r²SCAN+rVV10 run on orthorhombic BaCuCmSe₃ [Cmcm] finished: net moment = 0.00 μB per formula unit
r²SCAN run on monoclinic CmTa₂O₇ [C2/m] finished: net moment = 6 μB per formula unit, magnetisation = 0.57 T, spin polarisation at Fermi level = 100 %
r²SCAN+U run on monoclinic Ba₂NpCmO₆ [C2/m] finished: net moment = 9 μB per formula unit, magnetisation = 0.62 T
r²SCAN+rVV10 run on CsCm2Br6 [P-31m] finished: net moment = 0.00 μB per formula unit
r²SCAN run on monoclinic AgCmS₂ [P2₁/c] finished: net moment = 0.00 μB per formula unit
r²SCAN+U run on orthorhombic BaLaCuCmO₅ [Cmmm] finished: net moment = 0.00 μB per formula unit
r²SCAN run on cubic Ba₆CmO₈ [Fm3̄m] finished: net moment = 6 μB per formula unit, magnetisation = 0.22 T
r²SCAN+rVV10 run on rhombohedral FrCmSe₂ [R3̄m] finished: net moment = 0.00 μB per formula unit